Calculated properties

Q: What does r2SCAN+rVV10 give for CsMnThS3 [Cmcm]?
A: The D(EF) with spin-orbit interaction is 0.20 per eV per atom.

Task: estimate the r2SCAN+rVV10 result for CdSnSb2 [I-42d].
Answer: D(EF) with spin-orbit interaction 0.001 per eV per atom

Q: What does DFT (r2SCAN) give for Ti3Pd2Pt3 [Immm]?
A: The D(EF) with spin-orbit interaction is 0.68 per eV per atom.

Q: What does DFT (r2SCAN) give for HfRhPdSn [F-43m]?
A: The D(EF) with spin-orbit interaction is 0.52 per eV per atom.

Task: estimate the DFT (r2SCAN) result for YHfPt [Pnma].
Answer: D(EF) with spin-orbit interaction 0.65 per eV per atom and cohesive energy Ec including the spin-orbit interaction 6.07 eV/atom

Task: estimate the DFT (r2SCAN) result for Ca2Pt7 [R-3m].
Answer: D(EF) with spin-orbit interaction 0.46 per eV per atom and cohesive energy Ec including the spin-orbit interaction 5.19 eV/atom

Q: What does DFT (r2SCAN) give for AuIn4 [Ccce]?
A: The D(EF) with spin-orbit interaction is 0.40 per eV per atom.

Q: What does DFT (r2SCAN) give for RhPt3Ga2 [Pmc21]?
A: The D(EF) with spin-orbit interaction is 0.43 per eV per atom.

Task: estimate the DFT (r2SCAN) result for Cs2PaU3O12 [R-3m].
Answer: D(EF) with spin-orbit interaction 0.51 per eV per atom

Task: estimate the DFT (r2SCAN) result for Pd9PtBi2 [P4/mmm].
Answer: D(EF) with spin-orbit interaction 0.66 per eV per atom

Task: estimate the DFT (r2SCAN) result for La2PdPt3Sn4 [P-4m2].
Answer: D(EF) with spin-orbit interaction 0.51 per eV per atom

Q: What does DFT (r2SCAN) give for RuRhPt4 [P4/mmm]?
A: The D(EF) with spin-orbit interaction is 1.09 per eV per atom and the cohesive energy Ec including the spin-orbit interaction is 5.34 eV/atom.

Task: estimate the DFT (r2SCAN) result for NbAu3Zn2 [P4/mmm].
Answer: D(EF) with spin-orbit interaction 0.38 per eV per atom

Q: What does DFT (r2SCAN) give for Sc2Hf2Zr5 [C2/m]?
A: The D(EF) with spin-orbit interaction is 1.37 per eV per atom and the cohesive energy Ec including the spin-orbit interaction is 5.27 eV/atom.

Task: estimate the r2SCAN+rVV10 result for CaIn3Bi4 [C2/m].
Answer: D(EF) with spin-orbit interaction 0.43 per eV per atom

Q: What does DFT (r2SCAN) give for Ba6RhPtAu [P-31c]?
A: The D(EF) with spin-orbit interaction is 0.56 per eV per atom.

Task: estimate the r2SCAN+rVV10 result for Y6Bi2Sb3Te [C2/m].
Answer: D(EF) with spin-orbit interaction 0.21 per eV per atom

Task: estimate the DFT (r2SCAN) result for La2RuPt3P4 [P-4m2].
Answer: D(EF) with spin-orbit interaction 0.32 per eV per atom and cohesive energy Ec including the spin-orbit interaction 5.37 eV/atom

Task: estimate the DFT (r2SCAN) result for ZnIrAsO6 [P-31c].
Answer: D(EF) with spin-orbit interaction 0.12 per eV per atom

Q: What does DFT (r2SCAN) give for Rh3PtGa [C2/c]?
A: The D(EF) with spin-orbit interaction is 1.11 per eV per atom.

Task: estimate the DFT (r2SCAN) result for Y2Hf2Ir3 [R-3m].
Answer: D(EF) with spin-orbit interaction 0.31 per eV per atom and cohesive energy Ec including the spin-orbit interaction 6.59 eV/atom

Q: What does r2SCAN+rVV10 give for BaCuBi2 [Cmcm]?
A: The D(EF) with spin-orbit interaction is 0.36 per eV per atom.

Task: estimate the r2SCAN+rVV10 result for CaMgBi2 [P4/nmm].
Answer: D(EF) with spin-orbit interaction 0.27 per eV per atom

Task: estimate the DFT (r2SCAN) result for MgHfZn4 [P6/mmm].
Answer: D(EF) with spin-orbit interaction 0.27 per eV per atom and cohesive energy Ec including the spin-orbit interaction 2.51 eV/atom

Q: What does DFT (r2SCAN) give for Au2F [P4/nmm]?
A: The D(EF) with spin-orbit interaction is 0.14 per eV per atom.

Task: estimate the DFT (r2SCAN) result for MnCu5Au6 [P2/m].
Answer: D(EF) with spin-orbit interaction 0.31 per eV per atom

Q: What does DFT (r2SCAN) give for TiTa6Ru2 [C2/m]?
A: The D(EF) with spin-orbit interaction is 0.61 per eV per atom and the cohesive energy Ec including the spin-orbit interaction is 7.19 eV/atom.

Task: estimate the DFT (r2SCAN) result for HfAuIn [I4/mmm].
Answer: D(EF) with spin-orbit interaction 0.24 per eV per atom

Q: What does DFT (r2SCAN) give for Cs3Ag2AcF9 [P-3m1]?
A: The D(EF) with spin-orbit interaction is 0.22 per eV per atom.

Task: estimate the DFT (r2SCAN) result for Mg2Pd2Au3 [C2/m].
Answer: D(EF) with spin-orbit interaction 0.31 per eV per atom

Q: What does DFT (r2SCAN) give for Sr2Au2Zn [Immm]?
A: The D(EF) with spin-orbit interaction is 0.36 per eV per atom.

Q: What does DFT (r2SCAN) give for CrB-type ZrPt?
A: The D(EF) with spin-orbit interaction is 0.38 per eV per atom and the cohesive energy Ec including the spin-orbit interaction is 6.57 eV/atom.